DFT results

When Mg1 Nb1 Pt2 [P4/mmm] is calculated with r2SCAN, the shear modulus G is 97.1 GPa, the modulus of elasticity in tension is 246 GPa, the lateral contraction ratio ν is 0.27, the theoretical density is 13.3 g/cm³, the bulk modulus under hydrostatic loading is 176 GPa and the universal anisotropy index (5G_V/GR + KV/KR − 6) is 0.47. We ran r2SCAN on Cu1 Rh1 Ti1 Zn1 [I-4m2] and found that its principal component of the electric field gradient at the copper site is -0.53 ×10²¹ V/m², its EFG asymmetry parameter η at the Cu site is 0.00, its size of the Cu NMR quadrupolar coupling CQ is 2.82 MHz, its highest pure quadrupole resonance frequency of copper is 1.41 MHz, its principal component of the electric field gradient at the zinc site is -0.16 ×10²¹ V/m² and its EFG asymmetry parameter η at the Zn site is 0.00. We ran r2SCAN on B2 Hf1 V1 [Amm2] and found that its elastic stiffness constant C11 is 522 GPa, its elastic stiffness constant C12 is 84.7 GPa, its elastic stiffness constant C13 is 107 GPa, its elastic stiffness constant C22 is 406 GPa, its elastic stiffness constant C23 is 139 GPa and its elastic stiffness constant C33 is 384 GPa. We ran r2SCAN on Ca1 Ni2 Sn3 [C2/m] and found that its avg. Bader vol. (Ca) is 14.6 Å³, its avg. Bader vol. (Ni) is 17.2 Å³ and its avg. Bader vol. (Sn) is 24.4 Å³. When HfSnSe3 [P21/m] is calculated with HSE06, the calculated minimum direct energy gap is 0.55 eV, the calculated Eg (with SOC) is 0.34 eV and the calculated minimum direct band gap with spin-orbit coupling is 0.55 eV. We ran r²SCAN+rVV10 on Ba4MnSb4 [P42/nmc] and found that its first-neighbor distance r(Mn–Sb) is 2.67 angstrom and its first-neighbor distance r(Ba–Mn) is 3.49 angstrom. We ran r2SCAN on Cl11 Cs1 Nb4 [Pmma] and found that its average partial charge on cesium by Bader partitioning is 0.90 e, its average partial charge on niobium by Bader partitioning is 1.54 e and its average partial charge on chlorine by Bader partitioning is -0.64 e. We ran HSE06 on Be1 Br3 Li1 [P21/m] and found that its calculated bandgap energy is 5.87 eV. We ran r²SCAN+rVV10 on Rb2 Sb1 Tl1 [P21/m] and found that its electron effective mass me* at 16° from a is 0.48 m0, its electron effective mass along b is 0.58 m0 and its conduction-band effective mass at 16° from the normal to the (001) plane is 1.3 m0. We ran r²SCAN with spin–orbit coupling on Cu3 K3 Nb2 S8 [C2/c] and found that its valence-band spin splitting Δv is 0.00 meV, its spin-splitting coefficient αVB is 0.00 eV Å, its CB spin splitting is 0.00 meV and its conduction band spin splitting parameter αc is 0.00 eV Å. When Hf2 Mn1 Rh1 [P4/mmm] is calculated with r2SCAN, the interband contribution to ε2 at 3 eV is 18 and the interband contribution to ε2 at 5 eV is 11. We ran r²SCAN with spin–orbit coupling on Cl8 La1 Na1 Pb2 [P2/m] and found that its valence-band spin splitting Δv is 0.00 meV, its spin-splitting coefficient αVB is 0.00 eV Å, its CB spin splitting is 0.00 meV and its conduction band spin splitting parameter αc is 0.00 eV Å.